First-principles data

Task: estimate the r2SCAN+rVV10 result for SrBiNbO5 (space group #62).
Answer: net magnetic moment μ 0.0 Bohr magnetons per atom

Task: estimate the r²SCAN result for the hexagonal Mn3Ge(0001) surface.
Answer: vacuum work function 4.2 eV

Task: estimate the r²SCAN result for the (201) surface of Co3Ga4 (space group P4/mmm).
Answer: surface energy σ 1.5 J/m^2

Task: estimate the r²SCAN result for V2Ni3Si (space group #194).
Answer: net magnetic moment μ 0.6 Bohr magnetons per atom

Q: What does r²SCAN give for V2P (space group #62)?
A: The volume per atom is 13 Å³ per atom.

Task: estimate the r²SCAN result for LiScBeP2 (space group #156).
Answer: volume per atom 15 Å³ per atom

Task: estimate the r2SCAN+rVV10 result for In2W2O5 (space group #14) (remark: the magnetic order is undecided).
Answer: highest magnetic moment on any atom 0.06 μ_B, magnetization 0.01 T and magnitude of the spin polarisation P at the Fermi energy 15 %

Q: What does GGA-PBEsol give for the ZnGa2S4(111) surface (space group #227)?
A: The E_vac − E_VBM is 5.7 eV.

Task: estimate the r²SCAN result for TaMo2GaB4 (space group Pmmm).
Answer: crystal density 9.77 g/cm^3, energy relative to competing phases 59 meV/atom, cohesive energy (E_coh) 6.34 eV/atom and D(EF) 0.27 per eV per atom

Task: estimate the r²SCAN result for Mg6ZnFe17O31N (space group P1).
Answer: crystal density 4.75 g/cm^3, energy relative to competing phases 12 meV/atom and cohesive energy (E_coh) 5.20 eV/atom

Task: estimate the r²SCAN result for Ir2CoSb (space group #139).
Answer: modulus of rigidity 93 GPa and Young's modulus 246 GPa

Q: What does r2SCAN+rVV10 give for Li2Mn2Te3 (space group #164)?
A: The highest magnetic moment on any atom is 4.33 μ_B, the magnetization is 0.00 T and the magnetic energy difference ΔE = E_other − EFM (lowest-energy other order) is -83 meV per magnetic atom.

Task: estimate the r²SCAN result for TaCo2Zn (space group Fm-3m).
Answer: volume per atom 13 Å³ per atom

Task: estimate the r²SCAN result for Zn2ZrO4 (space group #61).
Answer: net magnetic moment μ 0.0 Bohr magnetons per atom

Task: estimate the r²SCAN result for ordered Cs0.75Rb0.25Au (space group #221).
Answer: net magnetic moment μ 0.0 Bohr magnetons per atom

Task: estimate the r2SCAN+U+rVV10 result for VO(NO3)2 (space group #140).
Answer: volume per atom 13 Å³ per atom